First-principles data

| compound | space group | system | functional | remark | result |
|---|---|---|---|---|---|
| molybdenum ditelluride | - | isolated sheet | revPBE | - | density of states N(E) averaged over approximately EF ± 0.4 eV 0.289 states/eV per atom |
| Sc2GaAlS6 | Cm | - | DFT (PBEsol) | - | average distance between Sc and its 5 nearest neighbours 2.542 Å |
| Ag4GePb2S8Si | No. 5 | - | DFT-LDA | - | calculated band gap 0.00 eV |
| In2SeTe | No. 160 | isolated sheet, thickness 1 layer | r2SCAN+D3(BJ) | doubtful | conduction band minimum below the vacuum level 3.98 eV |
| Si6Ge2CSn3 | Cm | - | rev-vdW-DF2 | - | formation enthalpy 0.33 eV per atom |
| silver tantalate | No. 167 | (11-20) slab, 5.5 Å thin film | PBE0@PBE | - | calculated band gap 4.53 eV |
| C3Ge2Si4Sn | No. 119 | (100) slab, 5.2 Å thin film | PET-OMat-S (machine-learned potential) | - | E_surf 1.08 J/m^2 |
| orthorhombic ZnSiN2 | Pna21 | (100) surface, 13.1 Å film | DFT (PBE) | - | calculated band gap 2.19 eV |
| OPb2S | - | isolated sheet | DFT (PBE) | - | conduction band minimum below the vacuum level 2.84 eV |
| LiRh | No. 187 | (11-20) slab, 6.6 Å thin film | DFT (PBEsol) | - | mean nearest-neighbor separation 2.571 Å; height difference between the highest and lowest nuclei in the film 5.897 Å; separation of the closest pair of atoms 2.514 Å |
| WMo2S6 | Cm | - | PBE+D3(BJ) | - | atomic volume 17.3 A^3/atom |
| tetragonal diplatinum silicide | - | (100) slab, 11.8 Å thin film | PET-OMat-S (machine-learned potential) | - | E_surf 1.45 J/m^2 |